First-principles data

With DFT (PBEsol), we obtain for ordered MgSe0.125Te0.875 (No. 42) (+1.5% biaxial strain in the (100) plane) a volume of 33 Å³ per atom.
With DFT (r2SCAN), we obtain for intermetallic Hf2Mn4Al3 (No. 164) (spins ferromagnetic) a volume of 14 Å³ per atom.
With DFT (PBEsol), we obtain for intermetallic V2Cr3 (No. 139) a volume of 12 Å³ per atom.
Calculations on ordered ZnTe0.5Se0.5 (No. 115) with DFT (PBEsol) yield a volume of 25 Å³ per atom.